Task: estimate the PBEsol0 result for neutral Si$_{\mathrm{Os}}$ (13-fold site) in osmium monosilicide (space group #146) (+1% biaxial strain in the (111) plane, 32-atom supercell) (remark: doubtful).
Answer: net μ$_{spin}$ per cell 0.246 μ_B and largest local spin magnetic moment μ$_{spin}$ 0.023 μ_B

Task: estimate the PBEsol result for Ir$_{\mathrm{Pt}}$ in half-Heusler TiPtGe (site fraction 1/8) (remark: doubtful).
Answer: net μ$_{spin}$ per cell 0.323 μ_B and largest local spin magnetic moment μ$_{spin}$ 0.034 μ_B